## [Ni(C₂H₄NO₂)(OH)(H₂O)₃] species in an aqueous medium, octahedral, triplet, ligand bound by 1 amine N and 1 carboxyl O; ligand, in any protonation state: glycinate
B3LYP-D4/C-PCM with 12 explicit outer waters results
mean bond length from Ni to the ligand's carboxyl O: 2.086 Å
mean bond length from Ni to the ligand's amine N: 2.090 Å
mean bond length from Ni to hydroxide: 2.051 Å
mean bond length from Ni to water: 2.145 Å
number of hydrogen bonds donated to the outer waters: 6
number of hydrogen bonds accepted from the outer waters: 6